At the ωB97M-V/SMD//B3LYP-D4 level, the intermediate in the aqueous oxidation of the Si-Ge bond of SiHF2-GeH3 (a cluster model of SiGe) by peracetic acid (3 further explicit waters, etchant at 1 mol/L, multistep oxidation; at this point: adduct) shows a Si-Ge Wiberg bond order (bond to the leaving group) of 0.86, an intrinsic atomic orbital charge on the central Si of 1.35 e, an intrinsic atomic orbital charge on the leaving Ge of 0.14 e and a Si-O Wiberg bond order (new bond) of 0.50.
At the ωB97M-V/SMD//B3LYP-D4 level, the second saddle point along the reaction path for Si–Ge bond rupture by HF in water-solvated SiH2(GeH3)-GeH3 (cluster model for SiGe) (3 further explicit waters, etchant at 1 mol/L, associative path; at this point: Si-Ge breaks) shows a Si-Ge Wiberg bond order (bond to the leaving group) of 0.45, an intrinsic atomic orbital charge on the central Si of 0.78 e and an intrinsic atomic orbital charge on the leaving Ge of -0.23 e.